Simulation summary

PBE0@PBE gives CaGa2ZrO6 (#121) (at 5 gigapascals) a theoretical band gap of 5.44 eV.
DFT-PBEsol predicts that PdPtNi6 (P4/mmm) (+1.12% shear strain between [001] and [110]) has a theoretical band gap of 0.00 eV.